Calculations on MoPAs (space group C2/m, monoclinic) with AM05 yield a density of states within about 0.4 eV of the Fermi level of 0.322 states/eV per atom. Calculations on the (100) surface of Ta2CoSi2 (space group C2/m) (4.2 Å film) with r2SCAN yield a calculated band gap of 0.00 eV.